* HfGeSi (F222): DFT (LDA) DOS near E_F (about ±0.4 eV) 0.328 states/eV per atom
* GeSiZr (Fdd2, #43): DFT-PBEsol DOS near E_F (about ±0.4 eV) 0.345 states/eV per atom